{"compound": "pristine TiN(100) compared to amorphous Si3N4 bearing NH2 (4.3 nm⁻²) and NH (4.3 nm⁻²)", "system": "initial uptake of tricarbonyl(2,3-dimethylbutadiene)ruthenium after the inhibitor butanethiol (100 Pa; a layer with a one-molecule gap in each cell wherever it stays), precursor partial pressure 10 Pa", "method": "transition-state theory on optB88-vdW//r2SCAN+rVV10 (no better than guessing on published processes)", "remark": "r2SCAN+rVV10 missed its lab check on sticking probabilities; first steps on ideal surfaces, not a film's selectivity; one patch of a glass that a learned potential made; the slab has a lower form; this approach missed its lab check on selectivity; uptake on TiN(100) is rough", "log₁₀(r(TiN(100))/r(Si3N4)), T = 350 °C": -13.9}
{"compound": "a-In–Ga–Zn–O with cation ratio In:Ga:Zn = 1:1:4", "system": "O atom (bonded to 3 In and 1 Ga; 3.26 Å from the defect) at interstitial H (charge -1; as a hydroxyl; nearest metals Zn at 2.3 Å, In at 2.6 Å, Ga at 2.7 Å, In at 2.8 Å and Ga at 2.8 Å)", "method": "r²SCAN", "remark": "not checked against measurements; a learned potential made the glass; it may ionize in a larger cell; metals trap two of the electrons, and in HSE06 such forms are almost never as stable as charge +1; without the cell's charged background, about 0.2 eV higher per unit of positive charge; with the core hole its sign may differ", "initial-state chemical shift of the O 1s binding energy from its mean in the defect-free film [eV]": 0.06, "initial-state O 1s core-level shift (CLS) from the same atom's binding energy in the pristine structure [eV]": -0.05}
{"compound": "single gas-phase pair of neutral K and Mn atoms", "system": "b = 0 trajectory on the lowest electronic state found, as a function of relative translational energy", "method": "scalar-relativistic Hartree-Fock", "remark": "not checked against measurements", "apsis of the collision at 1 eV [Å]": 2.808, "apsis of the collision at 3 eV [Å]": 2.256, "apsis of the collision at 10 eV [Å]": 1.691, "apsis of the collision at 30 eV [Å]": 1.293, "apsis of the collision at 100 eV [Å]": 0.944, "apsis of the collision at 300 eV [Å]": 0.702}
{"compound": "CNH* dissociation to CN* and H* on the Mo/N termination of β-Mo2N(001)", "method": "r2SCAN+rVV10//rev-vdW-DF2", "remark": "the same calculation in rev-vdW-DF2 missed its lab check; the program warned about an electronic state", "Ea from the adsorbed reactant [eV]": 0.85}
{"compound": "pristine TiN(100)", "system": "inhibitor layer of isopropanol (bound by iPrOH → C3H7O* + ½ H2), simulation cell cross-section 1.78 nm²", "method": "optB88-vdW//r2SCAN+rVV10", "remark": "r2SCAN+rVV10 missed its lab check on layers' densities and losses; its electronic state is in doubt", "differential adsorption reaction energy per molecule, 3.4 → 3.9 molecules/nm² (negative = exothermic) [eV]": -1.65, "differential adsorption reaction energy per molecule, 3.9 → 4.5 molecules/nm² (negative = exothermic) [eV]": -1.52, "differential adsorption reaction energy per molecule, 4.5 → 5 molecules/nm² (negative = exothermic) [eV]": -1.16, "differential adsorption reaction energy per molecule, 5 → 5.6 molecules/nm² (negative = exothermic) [eV]": 0.13}
{"compound": "the aqueous cleavage of the Si-H bond of Si(SiH3)3-H (a cluster model of silicon) by NH3", "system": "3 further explicit waters, etchant at 1 mol/L, direct path with no adduct", "method": "DLPNO-CCSD(T)/CBS//B3LYP-D4 plus ωB97M-V/SMD solvation", "remark": "this method missed its lab check; the change with temperature is unreliable", "common logarithm of the transition-state theory (TST) rate per bond per second in 1 molar etchant at 80 °C": -14.6}
{"compound": "a-In-Zn-O (cation ratio In:Zn = 5:1)", "system": "Zn atom (neighbours O at 1.90, 2.00, 2.07 and 2.07 Å; nearest metal In at 2.87 Å; 2.81 Å from the defect) at interstitial H (charge 0; as H on metal; nearest metals Zn at 1.9 Å, Zn at 2.8 Å, Zn at 3.0 Å, In at 3.0 Å and In at 3.1 Å)", "method": "LAK on r2SCAN geometries", "remark": "a learned potential made the glass; the isotropic part lacks core polarization; this form is never the stable one in HSE06", "a_iso(⁶⁷Zn) [MHz]": -7.1, "smallest-magnitude ⁶⁷Zn A-tensor principal component [MHz]": -6.9, "zinc-67 principal hyperfine parameter A of intermediate magnitude [MHz]": -7.2, "largest-magnitude principal value of the ⁶⁷Zn hyperfine tensor [MHz]": -7.3}
{"compound": "intermediate 1 in the scission of the Si-O bond of SiO2 (cluster model Si(OH)3-OSi(OH)3) by H3PO4 in an aqueous medium", "system": "3 further explicit waters, etchant at 1 mol/L, associative path; at this point: adduct", "method": "ωB97M-V/SMD//B3LYP-D4", "Wiberg bond order between the central Si and the leaving O": 0.66, "intrinsic atomic orbital (IAO) charge on the Si center [e]": 1.88, "leaving-oxygen IAO charge [e]": -1.02}
{"compound": "Ti2InC", "space_group": "P6_3/mmc, hexagonal", "system": "r2SCAN lattice parameters and atomic positions", "method": "PBEsol + Boltzmann transport with a constant mean free path", "remark": "not checked against measurements", "orbital magnetoresistance with the field perpendicular to the current (three-axis average, field × mean free path = 100 T nm) [%]": 0.82, "orbital magnetoresistance with the field perpendicular to the current (three-axis average, field × mean free path = 1000 T nm) [%]": 37, "three-axis-averaged longitudinal orbital magnetoresistance at Bλ = 100 T·nm [%]": 0.085, "three-axis-averaged longitudinal orbital magnetoresistance at Bλ = 1000 T·nm [%]": 2.2}
{"compound": "HBr/Ge(100)-(2×1)-Cl (one Cl bonded to each dimer atom)", "system": "undissociated, 0.78 molecules/nm²", "method": "r2SCAN+rVV10", "minimum nonbonded H(ads)···Cl(surf) distance [Å]": 2.87, "maximum adsorption-induced Br–H bond length change [Å]": 0.003}
{"compound": "gas-phase reaction e + NiF → Ni⁺ + F + 2e", "method": "ωB97M-V//ωB97X-D3(BJ)", "remark": "not checked against measurements", "thermodynamic threshold (T = 0 K) [eV]": 11.99}
{"compound": "the reaction cyclo[C(O)CCHCHCHCCH2CH2]* → CCHCHCHCCH2CH2CO* on Rh(211)", "method": "harmonic transition-state theory on r2SCAN+rVV10//rev-vdW-DF2", "remark": "the same calculation in rev-vdW-DF2 missed its lab check on barriers; the slab's lower magnetic state isn't used", "log10 kf(200 °C) in s⁻¹": 3.7, "log10 kf(300 °C) in s⁻¹": 5.3, "log10 kf(400 °C) in s⁻¹": 6.5, "log10(k_rev/s⁻¹) at 300 °C": 0.2}
{"compound": "cleavage of bromine from surface-bound SiBrCl, with SiCl and Br both staying adsorbed, on Mo3Si(110) terminated by silicon", "method": "RPBE//rev-vdW-DF2", "remark": "not checked against measurements", "reaction energy with each species adsorbed separately [eV]": -0.10}
{"compound": "2H-MoS2 (P63/mmc) with Nb on 4.17% of the Mo sites (7.7×10²⁰ cm⁻³)", "system": "bulk layered crystal, periodic array of neutral dopants, at the undoped r2SCAN+rVV10 lattice, no spin-orbit coupling", "method": "LAK on r2SCAN+rVV10 geometries", "remark": "not checked against measurements", "M_rms·V_cell for dopant scattering of holes (q = 0.66 Å⁻¹, states 0.62 eV from Ev) [eV Å³]": 84}
{"compound": "third intermediate in the aqueous oxidation of the Ga-P bond of Ga(OH)2(H2O)-PH2 (a cluster model of GaP) by H2O2 with H3O⁺", "system": "3 further explicit waters, etchant at 1 mol/L, its parts already together, multistep oxidation; at this point: with the bond whole and a new group other than water on the metal after the oxidant has split", "method": "B3LYP-D4/C-PCM", "Ga-P bond distance (bond to the leaving group) [Å]": 2.373}
{"compound": "gaseous SiH2Et", "system": "name: ethyldihydridosilicon", "method": "binary-encounter-Bethe (BEB) theory on Hartree-Fock orbitals with an ωB97M-V threshold", "remark": "not checked against measurements", "k_ion (Maxwellian electrons, kBT = 2 eV) [m³/s]": 4.4e-16, "k_ion (Maxwellian electrons, kBT = 3 eV) [m³/s]": 2.7e-15, "k_ion (Maxwellian electrons, kBT = 5 eV) [m³/s]": 1.5e-14, "k_ion (Maxwellian electrons, kBT = 10 eV) [m³/s]": 7.4e-14}
{"compound": "a-In–Ga–Zn–O with cation ratio In:Ga:Zn = 2:2:1", "system": "O atom (bonded to 1 In, 1 Ga and 1 Zn; 3.15 Å from the defect) at interstitial H (charge -1; as H on metal; nearest metals Ga at 1.6 Å, In at 1.9 Å, Ga at 2.7 Å, Zn at 3.1 Å and Ga at 3.2 Å)", "method": "LAK on r2SCAN geometries", "remark": "such values missed their lab check; a learned potential made the glass; usually not the lowest form at this charge", "¹⁷O quadrupole coupling C_Q (eQV_zz/h) [MHz]": 4.18}
{"compound": "Cr3Si-type triniobium aluminide", "method": "TASK", "remark": "not checked against measurements; the lattice has imaginary phonons at 295 K in one or more functionals", "ρλ at constant λ [×10⁻¹⁶ Ω m²]": 7.92}
{"compound": "single Au adatom on a free monolayer of MoS2, with one top S in 16 missing", "system": "prior to any reaction with the substrate", "method": "r2SCAN+rVV10", "remark": "this method missed its lab check", "binding energy relative to the free atom (positive = bound) [eV]": 3.25}
{"compound": "fluorinated β-Ga2O3(010) with 11.6 F/nm²", "system": "reaction GaI2* + F* → Ga vacancy + GaFI2(g) at a top Ga atom (originally bonded to 3 F and 2 O), 1.37 nm^2 surface supercell", "method": "rev-vdW-DF2//r2SCAN+rVV10", "remark": "not checked against measurements; a state may be metastable; the surface is metastable, as it has a lower form", "desorption energy (E_des) of the etch product [eV]": 3.17}
{"compound": "gas-phase reaction NiHF → Ni + HF", "method": "ωB97M-V//PBE0-D3(BJ)", "remark": "not checked against measurements; a ground state's spin is unsure", "enthalpy of reaction at 298 K [kJ/mol]": 124.4, "reaction free energy at 298 K and 1 bar [kJ/mol]": 96, "reaction free energy at 500 K and 1 bar [kJ/mol]": 77, "reaction free energy at 700 K and 1 bar [kJ/mol]": 57}
{"compound": "Al2O3/As-terminated In0.5Ga0.5As(001)", "system": "As atom (bonded to 2 Ga at 2.48 Å and 2 In at 2.63 to 2.70 Å; 3.6 Å from the defect's centre; 4.0 Å into the In0.5Ga0.5As from the interface) at O on As's site with added H (charge 0; 4.4 Å into the In0.5Ga0.5As from the interface) in a stack", "method": "HSE06", "remark": "one small model of the interface; the alloy is an ordered stand-in", "ground-state intrinsic atomic orbital (IAO) charge on the arsenic atom [e]": -0.18}
{"compound": "Al6Re", "space_group": "Cmcm, orthorhombic", "system": "native Al interstitial (Al_i), Al-Al split interstitial at an Al site, axis close to ⟨1-12⟩", "method": "r2SCAN + dilute-defect thermodynamics with r2SCAN vibrations", "remark": "not checked against measurements", "log10 of the equilibrium defect concentration per lattice site at 400 °C in the stoichiometric crystal": -9.9, "log10 of the equilibrium defect concentration per lattice site at 400 °C with 0.2 at.% excess Al": -8.7, "log10 of the equilibrium defect concentration per lattice site at 400 °C with 0.2 at.% excess Re": -11.2}
{"compound": "Gd in place of Hf at the 180° domain wall on (110) in polar orthorhombic (Pca21) Hf0.5Zr0.5O2", "system": "with the tetragonal pattern reversed and the polar layers in register, cations ordered in planes that alternate along c, charge -1, defect at (0.5, 0.5, 0) of the non-polar parent's cell, one defect per 74 Å² of wall, wall moving with oxygen crossing the cation plane", "method": "HSE06 on r2SCAN+rVV10 geometries", "remark": "not checked against measurements; depends on the cell's width", "clean-wall barrier for an equal wall area [eV]": 0.283}